Computed values

[PET-OMat-S (machine-learned potential)] TiZrN2 (space group P-6m2): V/N = 11 A^3/atom
[HSE06@PBE] SrPbSn2O6 (space group P4/mmm), on the lattice of SrCaSn2O6: theoretical minimum vertical band gap = 3.967 eV